DFT results

DFT-r2SCAN predicts that LuIrH<sub>3</sub> (Cmcm) has an interband ε2 (3 eV) of 13 and an interband ε2 (5 eV) of 7.1.